First-principles data

Within MACE-MPA-0 (machine-learned potential), orthorhombic NbZrHf2O8 (Pmm2) is found to have a volume of 11.3 Å³ per atom. Co8Si3Ge (Pm) (spins alternating (010) planes) was studied in DFT (LDA), where its electronic density of states near the Fermi level (within about 0.4 eV) equals 1.077 states/eV per atom and its max. atomic spin moment ms equals 0.002 μB. cubic Laves phase Al2Sc was studied in PET-OMAD-S (machine-learned potential), where its speed of sound (longitudinal, polycrystalline) equals 7.218 km/s, its S-wave velocity of the polycrystalline material equals 4.423 km/s and its Debye temperature from elastic wave velocities equals 557.1 K. Within GLLB-SC, monoclinic Cd3ZnS4 (Pm) (ordered, space group P1, 42% unlike pairs) is found to have a calculated bandgap energy of 2.51 eV.